Computed values

Crystal  Symmetry  System  Theory  Remark  Reduction of the lattice thermal conductivity at 300 K [%]  Added thermal resistivity at 300 K [m K/kW]
4H-SiC  P63mc  Pt on Si's site, 4H polytype, hexagonal (h) Si site, charge +2, no free-carrier scattering, 1e20 defects/cm³, averaged over directions  r2SCAN + T-matrix and Boltzmann transport  this method missed its lab check on dopants that give free carriers; the defect's scattering is probably a little low  68  5.0